Simulation summary

| Compound | Functional | Remark | Result |
|---|---|---|---|
| PdCu3/3C-SiC(110) metal-semiconductor junction | r2SCAN | - | interfacial energy γ 1.87 J/m^2 |
| P63/mcm Ti5Si3(0001) on P-3m1 SnSe2(0001) | r2SCAN+rVV10 with HSE06 band edges | this method failed a lab check: a barrier's change between two metals on one substrate | n-type Schottky barrier height 0.22 eV; p-type Schottky barrier height 1.05 eV |
| HfSe3(001)/B6O(01-12) heterojunction | r2SCAN+rVV10 with HSE06 band edges | - | VBO (film − the substrate) 0.83 eV; CBO (film − the substrate) -1.15 eV |
| YAu/ZnTe(110) metal-semiconductor junction | r2SCAN with HSE06 band edges | this method failed its lab check | n-type Schottky barrier height 0.64 eV; p-type Schottky barrier height 1.32 eV |